First-principles data

Formula & Case & Functional & Remark & Al-Cl distance in the transition state (breaking bond) [Å] & Net Bader charge on the adsorbate in the transition state [e] & Zero-point correction to the forward barrier [eV] \\
\hline
reaction Al(CH3)2Cl* → Al(CH3)2* + Cl* on Al-terminated γ-TiAl(110) precovered with 4.4 N(CH3)2 per nm² & slab area 1.37 × 10⁻¹⁴ cm² per cell & rev-vdW-DF2 & the saddle has no imaginary mode on a rigid slab; the layer rearranges into a higher form than its reference, and a lower one may exist & 2.76 & -0.24 & 0.05 \\
reaction AlCl3* → AlCl2* + Cl* on Al-terminated RuAl(100) precovered with 1.9 dmbd per nm² & 1.61 nm² cell, dmbd: 2,3-dimethylbutadiene & rev-vdW-DF2 & the saddle has no imaginary mode on a rigid slab; the layer rearranges into a higher form than its reference, and a lower one may exist & 4.21 & -0.61 & -0.02 \\